Computed values

[DFT-r2SCAN] cubic Mo in Im-3m, cubic, under a constant hydrostatic pressure of 8 GPa, in tension along [111], other stresses relaxed, stress and strain counted from the hydrostatic state: shortest Mo–Mo bond length at peak stress among bonds present in the unstrained crystal = 2.63 Å, max. Mo-Mo interatomic distance at max. stress (zero-strain neighbor list) = 3.38 Å
[DFT-r2SCAN] the (50-51) twin boundary in WC-type MoP (remark: a lower structure may exist; may depend on the cell's size): nearest-neighbour Mo–Mo distance = 2.85 Å, closest Mo-P distance = 2.31 Å, nearest-neighbour P–P distance = 2.58 Å
[DFT-r2SCAN] symmetric tilt grain boundary (104)[010] of C11b-type MoSi2: d_min(Mo-Mo) = 2.99 Å, minimum Mo–Si separation = 2.31 Å, d_min(Si-Si) = 2.38 Å
[rev-vdW-DF2] distorted rutile MoO2: nearest-neighbor Mo-Mo distance = 2.499 Å, d_min(Mo-O) = 1.972 Å, nearest-neighbor O-O distance = 2.715 Å